Task: estimate the r2SCAN+rVV10 result for a shorted metal-ferroelectric-metal structure of Pca2_1 ZrO2(001) with W(110) as top and bottom electrodes (8 cation planes thick, bcc W strained to fit the film, abrupt single-domain model, polarization counted from cubic fluorite, with 1/2 F added for each outermost cation at its top interface, polarized away from the top interface, at the interface that the polarization points toward) (remark: not checked against measurements).
Answer: number of contacts from film O to electrode W, normalized by interface area 8.8 per nm², d_min(O_film–W_electrode) 2.00 Å, mean interfacial bond length between film O and electrode W 2.09 Å, number of contacts from film Zr to electrode W, normalized by interface area 28.8 per nm², d_min(Zr_film–W_electrode) 2.83 Å and mean interfacial bond length between film Zr and electrode W 3.25 Å